Computed values

zirconium titanium vanadium silicide (ZrTi₂VSi₄) (space group Pmm2, #25)
functional: PET-OMAD-S (machine-learned potential)
min. optical phonon freq. at Γ (imag. as negative): 63.46 cm^-1

ThCo2 (space group Fd-3m)
functional: PBEsol
min. optical phonon freq. at Γ (imag. as negative): 97.85 cm^-1

HgZn₃Se₂Te₂ (space group Pmm2, #25)
functional: PET-MAD-S 1.6+D3(BJ) (machine-learned potential)
min. optical phonon freq. at Γ (imag. as negative): 25.96 cm^-1

YAu₂Cd intermetallic (space group Fm3̄m, #225)
functional: AM05
min. optical phonon freq. at Γ (imag. as negative): 80.72 cm^-1

PbHgSSe (space group Pmm2, #25)
functional: PET-OMat-S (machine-learned potential)
min. optical phonon freq. at Γ (imag. as negative): -33.64 cm^-1

tantalum niobium phosphide (Ta₂Nb₃P₅) (space group Immm, #71)
functional: MACE-MPA-0 (machine-learned potential)
min. optical phonon freq. at Γ (imag. as negative): -85.61 cm^-1

Sn4SiSe10 (space group P-3m1)
functional: optB88-vdW
min. optical phonon freq. at Γ (imag. as negative): 15.74 cm^-1

SiGe (space group Cm, #8)
functional: PBEsol
min. optical phonon freq. at Γ (imag. as negative): 85.88 cm^-1

CuPt-ordered InGaP₂ (space group R3m, #160)
functional: RPBE
min. optical phonon freq. at Γ (imag. as negative): 65.86 cm^-1

Cr₃MnGaSn intermetallic (space group P4mm, #99)
functional: PET-OMat-S (machine-learned potential)
min. optical phonon freq. at Γ (imag. as negative): 99.86 cm^-1

AuLi2AsSe4 (space group P-42m), on the lattice of AuLi2AsS4
functional: SevenNet-l3i5 (machine-learned potential)
min. optical phonon freq. at Γ (imag. as negative): -42.51 cm^-1

GeSiC₂ (space group R3m, #160)
functional: PBEsol
min. optical phonon freq. at Γ (imag. as negative): 202.5 cm^-1